Calculations on Sr<sub>3</sub>LaMn<sub>2</sub>W<sub>2</sub>O<sub>12</sub> (P2<sub>1</sub>) with r2SCAN+U yield a hole mass (along b) of 1.6 m_e and a hole mass (along a) of 4.2 m_e.
With r2SCAN+rVV10 shifted to the HSE06 gap, we obtain for Cs<sub>2</sub>Ag<sub>2</sub>CaBr<sub>6</sub> (C2/m) a refractive index at 589 nm (at 18° from c) of 1.81, a refractive index at 589 nm (along b) of 1.84 and a refractive index at 589 nm (at 12° from a) of 1.88.
With DFT-HSE06, we obtain for RbB<sub>3</sub>O<sub>5</sub> (P2<sub>1</sub>2<sub>1</sub>2<sub>1</sub>) a calculated band gap of 7.21 eV.
Calculations on Ca<sub>4</sub>Pd<sub>2</sub>N (I4/mmm) with DFT-r2SCAN yield a states at the Fermi level of 0.48 per eV per atom.